Simulation summary

Within OFR2, orthorhombic In2IrSr (Cmcm) is found to have a heat of formation of -0.49 eV per atom. Within PET-OMAD-S (machine-learned potential), orthorhombic In4NAs3 (Pmm2) is found to have a heat of formation of -0.05 eV per atom. Within PET-OMat-S (machine-learned potential), Fe3Pd (Immm) is found to have a heat of formation of 0.06 eV per atom. Within PET-OMAD-S (machine-learned potential), tetragonal Zn2WZr5 (I4/mmm) is found to have a heat of formation of -0.08 eV per atom. tetragonal Co2Mg2Si (P4/mbm) was studied in HSE06, where its heat of formation equals 0.02 eV per atom. Within PBEsol, hexagonal CsClF2 (P63/mmc) is found to have a heat of formation of -1.76 eV per atom. hexagonal BiInCu2Ni2 (P-6m2) was studied in RPA@r2SCAN, where its heat of formation equals 0.05 eV per atom. Within mBEEF, Cs2AuCuTe2 (C2/m) is found to have a heat of formation of -0.86 eV per atom. When Nb2O5 (phase not stated) is measured, the formation enthalpy is -1940 kJ/mol (298 K). N-Nb2O5 was studied in MACE-MPA-0 (machine-learned potential), where its heat of formation equals -2.73 eV per atom. Within LDA, trigonal GaAl6ScN8 (P3m1) is found to have a heat of formation of -1.57 eV per atom. Within r2SCAN, cubic Cs3SF (Pm-3m) is found to have a heat of formation of -1.82 eV per atom. tetragonal Ti2Co4GeAl (P4/mmm) was studied in PBEsol, where its heat of formation equals -0.50 eV per atom. rhombohedral In7P2As4Sb (R3m) was studied in PET-OMAD-S+D3(BJ) (machine-learned potential), where its heat of formation equals -0.10 eV per atom. TiRuAs2O8 (Amm2) was studied in r2SCAN, where its heat of formation equals -1.44 eV per atom. tetragonal WTi2P2 (P4/mbm) was studied in PET-MAD-S 1.6 (machine-learned potential), where its heat of formation equals -0.96 eV per atom. Cu4ZrS4 (I-42m) was studied in LDA (remark: doubtful: it includes the strain energy of another functional's geometry), where its heat of formation equals -0.66 eV per atom. Within PBEsol, rhombohedral Cd5MgSe6 (R3) is found to have a heat of formation of -0.66 eV per atom. Within r2SCAN, Sn5Pb3Si2 (Imm2) is found to have a heat of formation of 0.19 eV per atom. Within r2SCAN, tetragonal Ti2FeGe2 (P4/mbm) (remark: doubtful) is found to have a heat of formation of -0.49 eV per atom. Within PBEsol, tetragonal CuThNO (P4/nmm) is found to have a heat of formation of -1.67 eV per atom. tetragonal CoNi6Si7 (P4/mmm) was studied in HSE06, where its heat of formation equals -0.28 eV per atom. rhombohedral Ga4N3P (R3m) was studied in r2SCAN, where its heat of formation equals -0.42 eV per atom. Within PET-OMat-S (machine-learned potential), rhombohedral NiCo6Fe2Sc3 (R-3m) is found to have a heat of formation of -0.26 eV per atom. Within PBEsol, monoclinic Mn8CaSrAs4 (P2/m) (remark: doubtful) is found to have a heat of formation of -0.41 eV per atom. tetragonal Hg2CdMgSe4 (P4mm) was studied in HSE06 (remark: doubtful: it includes the strain energy of another functional's geometry), where its heat of formation equals -0.52 eV per atom. triclinic V9Se8 (P1) was studied in PBEsol, where its heat of formation equals -0.73 eV per atom. orthorhombic PdCs2S2 (Cmc21) was studied in PET-OMat-S (machine-learned potential), where its heat of formation equals -0.87 eV per atom. Within LDA, trigonal Zn4HgCdTe6 (P3m1) (remark: doubtful: it includes the strain energy of another functional's geometry) is found to have a heat of formation of -0.31 eV per atom. Within SevenNet-0 (machine-learned potential), tetragonal Pb3ZnPd4Sr2 (P-4m2) is found to have a heat of formation of -0.50 eV per atom. tetragonal Fe2VGe (I4/mmm) was studied in RPA@PBEsol (remark: doubtful: it includes the strain energy of another functional's geometry), where its heat of formation equals -0.21 eV per atom. Within r2SCAN+D3(BJ), trigonal PtTeSe (P-3m1) is found to have a heat of formation of -0.40 eV per atom. Within r2SCAN+SOC, tetragonal Pd18Ta2Cd3Mg (I4mm) (remark: doubtful: it includes the strain energy of another functional's geometry) is found to have a heat of formation of -0.43 eV per atom.